## infinite-layer CuCaO2
r2SCAN results
calculated band gap: 0.20 eV
experiment: band gap 1.5 eV

## Nb8AgCa7F48 in P-1, triclinic
HSE06 results
calculated band gap: 0.00 eV

## Sc4SbTe3 in P6_3/mmc, hexagonal
r2SCAN+rVV10 results
calculated band gap: 0.00 eV

## N8O16PaSb7F48 in Immm, orthorhombic
HSE06 results
calculated band gap: 5.35 eV

## Al2Cu2Te3S in C2, monoclinic
r2SCAN results
calculated band gap: 1.44 eV

## Bi3Ba2RbO9 in P-3m1, trigonal
HSE06 results
calculated band gap: 0.00 eV

## dolomite-type SrMgC2O6
r2SCAN results
calculated band gap: 5.73 eV

## BiZr in Cmcm, orthorhombic
LDA results
calculated band gap: 0.00 eV

## Zr2O(PO4)2 in Cmce
HSE06 results
calculated band gap: 6.03 eV

## Tb18DyOs35Si36 in C2
r2SCAN results
remark: 4f levels left out
calculated band gap: 0.00 eV

## Bi2TeS2 in R3m, rhombohedral
HSE06 results
calculated band gap: 1.33 eV

## Hf5K4O12 in P-3m1, trigonal, start: r²SCAN
GW (G₀W₀@r2SCAN) results
calculated band gap: 5.39 eV

## LiCrSi2O6 in C2/c
HSE06 results
calculated band gap: 5.32 eV

## Sb3O2F5 in P2/c, monoclinic
G0W0 with spin-orbit coupling results
calculated band gap: 6.06 eV

## scheelite-type TcAgO4
HSE06 results
calculated band gap: 2.75 eV

## InKO2 in R-3m, rhombohedral
HSE06 results
calculated band gap: 3.81 eV

## Sn23FeGe8Te32 in Cm, monoclinic
r2SCAN+rVV10 results
calculated band gap: 0.24 eV

## AgAl3As2Se2 in C2
HSE06 results
calculated band gap: 1.77 eV

## Zn2CdS3 in Cc, monoclinic
HSE06 results
calculated band gap: 2.78 eV

## Cu3VSi8P12 in P1, triclinic
HSE06 results
calculated band gap: 0.47 eV

## MgC2 in P4_2/mnm, tetragonal
HSE06 results
calculated band gap: 3.73 eV

## Y17CrZr6O36 in P1
HSE06 results
calculated band gap: 1.36 eV

## K4Zr5O12 in P-3m1
r2SCAN+rVV10 results
calculated band gap: 3.60 eV

## ScHO in R-3m, rhombohedral
DD-r2SCANH results
calculated band gap: 3.81 eV

## Ti5AuMg4O16 in P1, triclinic
HSE06 results
calculated band gap: 1.89 eV

## MgCa15Sr8Sb16 in Cm, monoclinic
HSEsol results
calculated band gap: 1.61 eV

## IrSb7Te16F48 in P1, triclinic
HSE06 results
calculated band gap: 0.64 eV

## Mg2NF in I4_1/amd, tetragonal
r2SCAN results
calculated band gap: 2.91 eV

## AgZn2O(BO3) in P21/c
HSE06 results
calculated band gap: 2.67 eV

## SnAuRbSe3 in C2/m, monoclinic
HSE06 results
calculated band gap: 1.77 eV

## CuBe2GaS4 in I-42m
PBE0 results
calculated band gap: 4.12 eV

## PdCu8B8C31N32 in P1, triclinic
HSE06 results
calculated band gap: 2.74 eV